Computed values

## a-InGaZnO4 (cooling rate 3 K/ps), Ga atom (bonded to 4 O; 3.81 Å from the defect) at an O vacancy holding one H (charge -1; as H on metal; the missing O was bonded to 1 In, 1 Ga and 1 Zn; nearest metals Ga at 1.6 Å, In at 1.9 Å, Zn at 1.9 Å, Ga at 3.2 Å and In at 3.5 Å)
r2SCAN meta-GGA results
remark: such values missed their lab check; a learned potential made the glass; metals trap two of the electrons, and in HSE06 such forms are almost never as stable as charge +1; includes a lasting rearrangement of the glass
quadrupole coupling C_Q of ⁷¹Ga: -10.0 MHz
field-gradient asymmetry η: 0.60

## amorphous Ga-Zn oxide (Ga:Zn = 5:1), Ga atom (bonded to 4 O; 3.11 Å from the defect) at interstitial H (charge -1; as a hydroxyl; nearest metals Ga at 2.3 Å, Zn at 2.4 Å, Ga at 2.6 Å, Ga at 3.1 Å and Zn at 3.2 Å)
HSE06 on r2SCAN geometries results
remark: such values missed their lab check; a learned potential made the glass; metals trap two of the electrons
quadrupole coupling C_Q of ⁷¹Ga: 13.1 MHz

## gaseous Sb(NEtMe)2(OH), name: bis(ethylmethylamido)(hydroxo)antimony
binary-encounter-Bethe (BEB) theory on G0W0 levels//ωB97X-D3(BJ) results
remark: this method missed its lab check
peak total electron-impact ionization cross section: 29.6 Å²

## Ni (nickel) (space group Fm-3m), open step edge parallel to [11-2] between (111) terraces, non-reconstructed (132) vicinal slab, 1 ML step height, 4.9 Å terrace width
RPBE on rescaled PBEsol geometries results
remark: such dipoles came out smaller than the few measured ones
step dipole moment per period (positive if it lowers the work function): 0.273 D

## AlN(10-10), with one NH2 on each top Al and one H on each top N, band of the rock of NH2 bonded to Al (6 modes per cell) at the reacting site before the step N-H* + MoO2Cl2 → N-MoO2Cl* + HCl, 0.9 nm² cell
GGA-PBEsol results
harmonic wavenumber (intensity-weighted mean): 731 cm-1

## Ni interstitial in a-SiBCN with 8% H, energetically preferred site of each cell, arithmetic mean over cells
r2SCAN+rVV10 on r2SCAN geometries results
remark: not checked against measurements; the glass is a bond-switching model; the guest binds to a flaw of the glass in some cells; charge or spin leaves the guest in some cells
transition level above valence band (+1/0): 0.92 eV

## hydrogen-passivated silicon (110) surface outside the reaction site, reaction SiH4(g) → SiH3* + H* (dissociative adsorption) at two top atoms that face each other across a trough (bare Si and bare Si), in-plane supercell area 1.25 nm²
r2SCAN+rVV10 results
zero-point correction to the activation barrier (from the adsorbed state): -0.05 eV
zero-point correction to the transition-state energy (relative to the separated reactants): -0.03 eV
zero-point correction to the adsorption energy before reaction: 0.02 eV
zero-point correction to the reaction energy (from the separated reactants to the product): 0.06 eV

## WO3 in non-crystalline form, reaction W-O + NH3 → W-NH2 + H-O of one molecule with one W-O bond, minimum encountered when sampling such bonds
PBE0-D3(BJ) on r2SCAN+rVV10 geometries results
remark: barely checked against measurements; a learned potential made the glass; its cells are open ones, with large voids; probably about 0.2 eV too low, to judge by coupled cluster on molecules; the search is unsure in glasses with a metal
transition-state energy (relative to the free gas and the empty glass): -0.88 eV

## amorphous In-Ga-Zn oxide (In:Ga:Zn = 2:1:3), O atom (neighbours Zn at 1.95 Å (which has 4 O), Zn at 1.98 Å (4 O), Zn at 1.98 Å (4 O), Zn at 2.04 Å (4 O)), defect-free, quenched sample 4, 1 eV broadening, energy scale calibrated to ZnO's measured peak
LAK with a full core hole on r2SCAN geometries results
remark: such values missed their lab check; a learned potential made the glass
onset of the O K-edge absorption (where the cross-section reaches 0.25 Mb): 531.83 eV
centroid of the O K-edge absorption (over 528 to 548 eV): 538.55 eV
peak energy of the O K-edge absorption (1st of 2 peaks): 537.5 eV
peak energy of the O K-edge absorption (2nd of 2 peaks): 543.9 eV

## anion-doped polar o-ZrO2 with 1.56% of the anion sites occupied by C and 1.56% of the O sites vacant as charge compensation, σ = 0, Zr32CO62 simulation cell, monodomain, direction 1 = longest axis, direction 3 = +P defined from the fluorite structure
HSE06 hybrid DFT results
remark: not checked against measurements
piezoelectric constant e33: -0.93 C/m²
piezoelectric constant e31: -1.57 C/m²
piezoelectric constant e32: -1.46 C/m²
piezoelectric constant e15: -0.19 C/m²
piezoelectric constant e24: 0.78 C/m²

## hydroxylated m-HfO2(001) with 7.6 bridging OH/nm², band of the symmetric Mo-O stretch of O bonded to two Hf and Mo (one mode per cell) at the reacting site after the step O-H* + O-MoO2Cl* → (O)2MoO2* + HCl (earlier: MoO2Cl2 binds at O-H and loses Cl as HCl), 1.1 nm² per periodic cell
rev-vdW-DF2 results
remark: such values missed their lab check in r2SCAN+rVV10; the product may have lower forms
harmonic wavenumber: 680 cm-1

## Co(iPr-amd)2 adsorbed on Co/Si-terminated CoSi(100) precovered with 3.8 I per nm², 1.56 nm² cell, iPr-amd: N,N'-diisopropylacetamidinate
rev-vdW-DF2 results
remark: the search may have missed a lower arrangement of the layer
shortest bond from adsorbate H to surface Co: 1.83 Å
Co-C bond length within the adsorbate: 2.36 Å
longest C-C bond length within the adsorbate: 1.54 Å
Co-N bond length within the adsorbate: 1.90 Å
longest C-N bond length within the adsorbate: 1.46 Å

## parallel-plate capacitor of wurtzite-type Al0.86B0.14N(0001) with both Cu(111) plates grounded, 8 cation monolayers, alloy ordered with zigzag chains of the minor cation, misfit taken up by straining the fcc Cu, atomically abrupt interfaces, no domain walls, numbering starts at the interface with negative polarization charge
r2SCAN+rVV10 results
remark: not checked against measurements; the electrode is strained by up to 6.1%
mean cation Bader charge in cation plane 7: 2.38 e
mean cation Bader charge in cation plane 8: 2.21 e

## zinc-blende CdTe (space group F-43m), Ni on Cd's site
r2SCAN+rVV10 with HSE06 band edges results
remark: spin-orbit coupling matters here, and is left out; less sure for a partly filled d or f shell; this method missed its lab check
transition level above valence band (0/-1): 1.16 eV
transition level below conduction band (0/-1): 0.42 eV
lab value: CdTe (F-43m): defect level below the conduction band = 0.92 eV (for Ni, deep acceptor, Cd site)

## α-quartz silicon(IV) oxide, Li interstitial, charge +1, C2 symmetry, local vibrational mode: the only one, mostly of atoms other than the defect's Li, in a phonon gap
PBEsol at r2SCAN's lattice results
remark: its lab check passed, but had no case like this
harmonic wavenumber: 964 cm-1

## surface reaction SiH3Cl* → SiH3* + Cl* on silicon-terminated NbSi2(10-12) precovered with 7.8 CH3/nm², slab cell with a surface area of 1.53 nm²
r2SCAN+rVV10//rev-vdW-DF2 results
remark: the same calculation in rev-vdW-DF2 missed its lab check on clean surfaces' barriers; the surface itself rearranges; the layer rearranges into a higher form than its reference, and a lower one may exist; the barrier may be too high, as the path starts above the reactants' lowest state; may include a further rebuilding of the surface; the barrier may be too low, as DFT didn't follow the whole path
activation barrier from the adsorbed reactant: 0.94 eV
reverse activation barrier from the separately adsorbed products: 1.30 eV